Calculations on the point defect Cu(Sn)^× (site 1 of 2) in Au-Cu-Sn compound Au4CuSn3 in P-6m2, hexagonal (supercell of 32 atoms) with r2SCAN+SOC yield a D(E) averaged from about 0.4 eV below to about 0.4 eV above E_F of 0.395 states/eV per atom.
With GAM, we obtain for Mo substituting for W (10-fold site) in WAl4 in Cm (1 in 6) a D(E) averaged from about 0.4 eV below to about 0.4 eV above E_F of 0.343 states/eV per atom.
Calculations on iron gold antimonide (FeAuSb4) in P21/c, monoclinic with r2SCAN yield a D(E) averaged from about 0.4 eV below to about 0.4 eV above E_F of 0.503 states/eV per atom, a Hill shear modulus of 40.05 GPa, an isotropic Young's modulus in the Voigt–Reuss–Hill (VRH) scheme of 103.8 GPa, an isotropic Poisson ratio (VRH) of 0.296, a longitudinal acoustic velocity (polycrystalline average) of 3.913 km s⁻¹ and a transverse elastic wave velocity in the polycrystal of 2.104 km s⁻¹.
Calculations on nickel platinum silicide (Ni8PtSi3) in P1, triclinic (dopants close together) with r2SCAN+SOC yield a D(E) averaged from about 0.4 eV below to about 0.4 eV above E_F of 0.683 states/eV per atom.
With r2SCAN, we obtain for the point defect P(N) (next to 3 Cr and 3 Ti) in chromium titanium zirconium nitride (CrTi2ZrN4) in R3m, rhombohedral (1 out of 16) a D(E) averaged from about 0.4 eV below to about 0.4 eV above E_F of 0.327 states/eV per atom, a spin polarization around the Fermi energy of -7.62 %, a total magnetization of the cell of 9.548 Bohr magnetons and a max. atomic spin moment m_s of 2.493 Bohr magnetons.
Calculations on the point defect Vac(Y)^× (14-fold site) in Y-Ni-Sn compound Y6NiSn2 in P-62m, hexagonal (supercell of 27 atoms) with r2SCAN yield a D(E) averaged from about 0.4 eV below to about 0.4 eV above E_F of 1.077 states/eV per atom.
With vdW-DF-C09, we obtain for the point defect Vac(Se)^× (6-fold site) in tin selenide (Sn3Se4) in R-3m, rhombohedral (supercell of 28 atoms) a D(E) averaged from about 0.4 eV below to about 0.4 eV above E_F of 0.429 states/eV per atom.
Calculations on Mn substituting for Ni in FeNi2S4 in I41/amd (1 in 8) with HLE17 (remark: doubtful) yield a D(E) averaged from about 0.4 eV below to about 0.4 eV above E_F of 0.388 states/eV per atom, a spin polarization around the Fermi energy of -21.08 %, a total magnetization of the cell of 8.562 Bohr magnetons and a max. atomic spin moment m_s of 3.475 Bohr magnetons.
With HSE06, we obtain for La substituting for Ti (7-fold site) in Ti5Se4 in I4/m (6.67% La) a D(E) averaged from about 0.4 eV below to about 0.4 eV above E_F of 0.482 states/eV per atom.
Calculations on the Ru-Ir compound Ru7Ir5 in P3m1, trigonal with LDA yield a D(E) averaged from about 0.4 eV below to about 0.4 eV above E_F of 0.845 states/eV per atom.
With r2SCAN, we obtain for a neutral Sb-on-In antisite in Au2AgInSb in P3m1 (30-atom cell) a D(E) averaged from about 0.4 eV below to about 0.4 eV above E_F of 0.371 states/eV per atom.
With r2SCAN, we obtain for the point defect Au(Sn) in hexagonal Ti3Sn (1 out of 6) a D(E) averaged from about 0.4 eV below to about 0.4 eV above E_F of 1.088 states/eV per atom.
With r2SCAN, we obtain for the point defect Y(La) in La-Cu-Ga-Al compound La2Cu3Ga4Al in P-4m2, tetragonal (1 out of 8) a D(E) averaged from about 0.4 eV below to about 0.4 eV above E_F of 0.410 states/eV per atom.
With r2SCAN, we obtain for the point defect Vac(Si)^× (site 8 of 10) in ordered Ge0.5Si6.5C in Cm, monoclinic (supercell of 32 atoms) a D(E) averaged from about 0.4 eV below to about 0.4 eV above E_F of 0.147 states/eV per atom.
With TASK, we obtain for zeta′-Au5Sn a D(E) averaged from about 0.4 eV below to about 0.4 eV above E_F of 0.253 states/eV per atom.
With LDA, we obtain for Mo3RuN4 in P-6m2 a D(E) averaged from about 0.4 eV below to about 0.4 eV above E_F of 0.545 states/eV per atom.
With HSE06, we obtain for the point defect Sr(Sc) in AlB2-type scandium diboride in P6/mmm, hexagonal (dopant: Sr, 25%) a D(E) averaged from about 0.4 eV below to about 0.4 eV above E_F of 0.224 states/eV per atom.
With r2SCAN, we obtain for the point defect Bi(Hf) (13-fold site) in hafnium telluride (Hf3Te2) in I4/mmm, tetragonal (1 out of 15) a D(E) averaged from about 0.4 eV below to about 0.4 eV above E_F of 0.497 states/eV per atom.
With r2SCAN, we obtain for the point defect Vac(Nb)^× in Nb-W compound NbW7 in R-3m, rhombohedral (supercell of 32 atoms) a D(E) averaged from about 0.4 eV below to about 0.4 eV above E_F of 0.458 states/eV per atom.
Calculations on the Ir-Co compound Ir3Co11 in P-6m2, hexagonal with PBEsol yield a D(E) averaged from about 0.4 eV below to about 0.4 eV above E_F of 1.162 states/eV per atom, a spin polarization around the Fermi energy of -21.74 % and a max. atomic spin moment m_s of 1.678 Bohr magnetons.
With r2SCAN+SOC, we obtain for Cu substituting for Pt in VPt2Pd6 in Fmmm (1 in 6) a D(E) averaged from about 0.4 eV below to about 0.4 eV above E_F of 0.922 states/eV per atom.
Calculations on Sc4IrCuAuIn in P2/m, monoclinic with PBEsol yield a D(E) averaged from about 0.4 eV below to about 0.4 eV above E_F of 0.645 states/eV per atom, a frequency of the highest optical mode at Γ in the computed cell of 264.4 1/cm and a ΔE_mix vs. R-3m Sc4IrCu2In and R-3m Sc4IrAu2In of 0.996 meV atom⁻¹.
With HSE06, we obtain for the point defect Va(C)^× (site 1 of 3) in hafnium vanadium carbide (Hf4VC5) in R-3m, rhombohedral (supercell of 30 atoms) a D(E) averaged from about 0.4 eV below to about 0.4 eV above E_F of 0.169 states/eV per atom.
Calculations on Hf2Zr2GaSi in C2 with PBEsol yield a D(E) averaged from about 0.4 eV below to about 0.4 eV above E_F of 0.805 states/eV per atom, a Hill shear modulus of 79.99 GPa, an isotropic Young's modulus in the Voigt–Reuss–Hill (VRH) scheme of 199.2 GPa, a frequency of the highest optical mode at Γ in the computed cell of 319.7 1/cm, a ΔE_mix vs. I422 Zr4GaSi and I422 Hf4GaSi of 3.497 meV atom⁻¹ and an isotropic Poisson ratio (VRH) of 0.245.
Calculations on the point defect N(C) (site 6 of 6) in GeSi3C3Sn in P1, triclinic (1 out of 12) with LDA yield a D(E) averaged from about 0.4 eV below to about 0.4 eV above E_F of 0.157 states/eV per atom.
With HSE12s, we obtain for Ca2Mg5As3N2 in I4/mmm, tetragonal a D(E) averaged from about 0.4 eV below to about 0.4 eV above E_F of 0.435 states/eV per atom.
Calculations on a neutral La-on-Sc antisite (next to 12 Al, 3 La and 1 Sc) in LaSc3Al8 in P3m1 (36-atom cell) with TASK yield a D(E) averaged from about 0.4 eV below to about 0.4 eV above E_F of 0.467 states/eV per atom.
With r2SCAN+SOC, we obtain for the point defect La(Nb) (next to 5 Au and 9 Nb) in Nb-Au compound Nb3Au2 in I4/mmm, tetragonal (1 out of 15) a D(E) averaged from about 0.4 eV below to about 0.4 eV above E_F of 0.671 states/eV per atom.
Calculations on C15 NbCr2 in Fd-3m, cubic with HISS yield a D(E) averaged from about 0.4 eV below to about 0.4 eV above E_F of 0.573 states/eV per atom.
With PBEsol, we obtain for the point defect Al(Co) (next to 12 Co) in τ-Co23B6 (1 out of 23) a D(E) averaged from about 0.4 eV below to about 0.4 eV above E_F of 1.069 states/eV per atom, a spin polarization around the Fermi energy of -53.38 %, a total magnetization of the cell of 25.01 Bohr magnetons and a max. atomic spin moment m_s of 1.942 Bohr magnetons.
With PBEsol, we obtain for the point defect Au(Cu) (next to 8 Al and 4 Pt) in Pt-Cu-Al compound Pt3Cu2Al3 in P4mm, tetragonal (1 out of 8) a D(E) averaged from about 0.4 eV below to about 0.4 eV above E_F of 0.374 states/eV per atom.
Calculations on a neutral N vacancy in Sc2NS in P63/mmc (32-atom cell) with optB88-vdW yield a D(E) averaged from about 0.4 eV below to about 0.4 eV above E_F of 0.417 states/eV per atom.